Al5As3Se3 (Pmm2), P = 0.5 GPa
functional: mBJ
hole effective mass (harmonic mean over directions): 1.086 m₀

BaOsF6 (R-3)
functional: SevenNet-l3i5 (machine-learned potential)
elastic stiffness coefficient c44: 13.25 GPa
Poisson's ratio (Hill): 0.274
vL (polycrystal): 2.999 km s⁻¹
transverse acoustic velocity vT in polycrystalline form: 1.673 km s⁻¹
Debye temperature derived from elastic moduli: 224.9 K

CoPt2Ni9 (P4/mmm), uniaxial strain ε = -1.6% along [100]
functional: DFT-r2SCAN
lattice constant c: 10.70 Å
mass per unit volume: 11.82 g/cm³
avg. NN distance rNN: 2.482 Å
minimum first-shell coordination distance d_min of Pt: 2.533 Å
distance from platinum to the furthest atom in its first coordination sphere: 2.588 Å
mean transverse normal strain: 0.613 %

Pd7PbAs2 (I4/mmm)
functional: PET-OMat-S (machine-learned potential)
remark: without LO-TO splitting
maximum zone-center phonon frequency (no LO-TO splitting): 209 cm⁻¹

TiCuB (Cmcm)
functional: DFT-PBEsol
D(E) averaged from about 0.2 eV below to about 0.2 eV above EF: 0.363 states/eV per atom
structural energy difference relative to the P-3m1 form: -173.7 meV atom⁻¹

C6H8N3O5Re (P-1)
functional: MGGAC
computed energy band gap: 3.79 eV

PbAg2GeO4 (I222)
functional: DFT-HSE06
computed energy band gap: 1.99 eV

Mg3ZnSeTe3 (P3m1)
functional: DFT-r2SCAN
mass per unit volume: 4.087 g/cm³
avg. NN distance rNN: 2.660 Å
unit-cell edge length a: 4.412 Å
lattice constant c: 14.46 Å
⟨dNN⟩ (Mg site, 4-fold coordination): 2.717 Å